Task: estimate the DFT-r2SCAN result for the (101) face of tetragonal Hf1 Pd4 Sb4 Ti2 (space group I$\bar{4}$2m) (terminated by half a layer of Sb over Pd).
Answer: mean specific surface energy 1.29 J/m^2 and half the trace of the mean surface stress tensor (tensile positive) 1.2 N/m

Task: estimate the DFT-r2SCAN result for the (111) face of C15 ScIr$_{2}$ (space group Fd$\bar{3}$m) (terminated by Sc over Ir and, on the other side, terminated by 3 Ir over Sc).
Answer: mean specific surface energy 2.40 J/m^2 and half the trace of the mean surface stress tensor (tensile positive) 2.4 N/m

Task: estimate the DFT-r2SCAN result for the (100) surface of Zr4Cr4Si7 (space group I4/mmm) (ending in Zr2Si6 over Si and, on the other side, ending in Si over 2 Zr).
Answer: mean specific surface energy 1.97 J/m^2 and half the trace of the mean surface stress tensor (tensile positive) 0.8 N/m

Task: estimate the DFT-r2SCAN result for the (10$\bar{1}$1) face of hexagonal In2 La1 Pd4 Sr1 (space group P$\bar{6}$m2) (terminated by Pd over Pd and, on the other side, terminated by In over Pd).
Answer: mean specific surface energy 1.06 J/m^2 and half the trace of the mean surface stress tensor (tensile positive) 0.7 N/m

Q: What does DFT-r2SCAN give for the (10$\bar{1}$1) face of rhombohedral B2 Co3 Zr1 (space group R$\bar{3}$m) (terminated by Co over 2 B and, on the other side, terminated by 2 B over Zr)?
A: The mean specific surface energy is 2.92 J/m^2 and the half the trace of the mean surface stress tensor (tensile positive) is 2.9 N/m.

Task: estimate the DFT-r2SCAN result for the (001) face of L10 VPt (terminated by Pt over V and, on the other side, terminated by V over Pt).
Answer: mean specific surface energy 2.71 J/m^2 and half the trace of the mean surface stress tensor (tensile positive) 0.1 N/m

Q: What does DFT-r2SCAN give for the (112) face of tetragonal Ag1 Cd2 Ga1 O4 (space group I$\bar{4}$2m) (terminated by O over AgCd$_{2}$Ga and, on the other side, terminated by 2 O over O)?
A: The mean specific surface energy is 0.95 J/m^2 and the half the trace of the mean surface stress tensor (tensile positive) is 0.4 N/m.

Task: estimate the r2SCAN+rVV10 result for the (110) face of tetragonal Cd1 Cu2 Ge1 Te4 (space group I$\bar{4}$2m) (terminated by Te over 2 Cu and, on the other side, terminated by CdGeTe$_{2}$ over Te).
Answer: mean specific surface energy 0.53 J/m^2 and half the trace of the mean surface stress tensor (tensile positive) 0.6 N/m

Q: What does DFT-r2SCAN give for the (0001) face of hexagonal Ir1 Mg3 (space group P6$_{3}$cm) (terminated by 3 Mg over Mg and, on the other side, terminated by 3 Mg over 2 Mg)?
A: The mean specific surface energy is 1.01 J/m^2 and the half the trace of the mean surface stress tensor (tensile positive) is 1.8 N/m.

Task: estimate the DFT-r2SCAN result for the (101) face of tetragonal Al8 Fe4 Gd1 (space group I4/mmm) (terminated by Al over Fe$_{2}$Al$_{2}$ and, on the other side, terminated by Al over GdFe$_{2}$Al$_{2}$).
Answer: mean specific surface energy 1.81 J/m^2 and half the trace of the mean surface stress tensor (tensile positive) 0.4 N/m

Q: What does DFT-r2SCAN give for the (10$\bar{1}$1) face of hexagonal Be5 Zr1 (space group P6/mmm) (terminated by Be over Be and Be and, on the other side, terminated by ZrBe$_{2}$ over Be)?
A: The mean specific surface energy is 2.75 J/m^2 and the half the trace of the mean surface stress tensor (tensile positive) is 1.8 N/m.

Q: What does DFT-r2SCAN give for the (110) face of cubic In7 Pt3 (space group Im$\bar{3}$m) (terminated by In over Pt and, on the other side, terminated by Pt over In)?
A: The mean specific surface energy is 0.98 J/m^2 and the half the trace of the mean surface stress tensor (tensile positive) is 0.5 N/m.

Task: estimate the DFT-r2SCAN result for the (100) face of cubic Al16 Pt7 Ti6 (space group Fm$\bar{3}$m) (terminated by 4 Al over Ti and, on the other side, terminated by 4 Al over Ti$_{4}$Pt$_{3}$).
Answer: mean specific surface energy 1.98 J/m^2 and half the trace of the mean surface stress tensor (tensile positive) 1.0 N/m

Q: What does DFT-r2SCAN give for the (012) face of monoclinic Hf3 Sc1 Si4 (space group Pm) (terminated by 2 Si over ScHf and, on the other side, terminated by 2 Si over 2 Hf)?
A: The mean specific surface energy is 1.53 J/m^2 and the half the trace of the mean surface stress tensor (tensile positive) is 1.9 N/m.

Q: What does DFT-r2SCAN give for the (110) face of cubic Hf1 O1 Zr3 (space group Pm$\bar{3}$m) (terminated by 2 Zr over HfZrO and, on the other side, terminated by HfZrO over 2 Zr)?
A: The mean specific surface energy is 2.08 J/m^2 and the half the trace of the mean surface stress tensor (tensile positive) is 1.7 N/m.

Q: What does DFT-r2SCAN give for the (10$\bar{1}$0) face of hexagonal Ba4 Ga5 Sn1 Sr1 (space group P$\bar{6}$m2) (terminated by half a layer of Ba over 2 Ga and, on the other side, terminated by half a layer of Ba over Ga)?
A: The mean specific surface energy is 0.69 J/m^2 and the half the trace of the mean surface stress tensor (tensile positive) is 0.5 N/m.

Task: estimate the r2SCAN+rVV10 result for the (112) surface of Ba2Ca2BiSbS (space group I4mm) (ending in half a plane of S over Bi and, on the other side, ending in half a plane of S over Sb).
Answer: mean specific surface energy 0.74 J/m^2 and half the trace of the mean surface stress tensor (tensile positive) 0.3 N/m

Q: What does DFT-r2SCAN give for the (101) face of orthorhombic Ho6 Ni2 Sn1 (space group Immm) (terminated by Sn over HoNi and, on the other side, terminated by HoNi over 2 Ho)?
A: The mean specific surface energy is 1.18 J/m^2 and the half the trace of the mean surface stress tensor (tensile positive) is 0.5 N/m.

Q: What does DFT-r2SCAN give for the (101) face of tetragonal Hf1 Si1 V1 (space group P4/nmm) (terminated by half a layer of Hf over Hf and, on the other side, terminated by half a layer of Hf over V)?
A: The mean specific surface energy is 3.01 J/m^2 and the half the trace of the mean surface stress tensor (tensile positive) is 1.2 N/m.

Q: What does DFT-r2SCAN give for the (001) surface of Be2Sn2As3P (space group C2) (ending in As over Sn and, on the other side, ending in Sn over As)?
A: The mean specific surface energy is 1.17 J/m^2 and the half the trace of the mean surface stress tensor (tensile positive) is 1.5 N/m.

Task: estimate the DFT-r2SCAN result for the (10$\bar{1}$1) face of hexagonal B1 Pd3 (space group P6$_{3}$22) (terminated by Pd over Pd and B and, on the other side, terminated by Pd over Pd and Pd).
Answer: mean specific surface energy 1.60 J/m^2 and half the trace of the mean surface stress tensor (tensile positive) 1.4 N/m

Task: estimate the DFT-r2SCAN result for the (103) face of tetragonal Ag2 Be1 S4 Sn1 (space group I$\bar{4}$2m) (terminated by S over Sn and, on the other side, terminated by Ag over S).
Answer: mean specific surface energy 0.50 J/m^2 and half the trace of the mean surface stress tensor (tensile positive) 0.0 N/m

Q: What does DFT-r2SCAN give for the (111) face of pyrite-type SiP$_{2}$ (terminated by half a layer of P over 4 Si and, on the other side, terminated by half a layer of P over 3 P)?
A: The mean specific surface energy is 1.00 J/m^2 and the half the trace of the mean surface stress tensor (tensile positive) is 1.5 N/m.

Task: estimate the DFT-r2SCAN result for the (100) surface of Cr3SnN (space group P-4m2) (ending in CrSn over Cr2N and, on the other side, ending in Cr2N over CrSn).
Answer: mean specific surface energy 1.13 J/m^2 and half the trace of the mean surface stress tensor (tensile positive) 2.3 N/m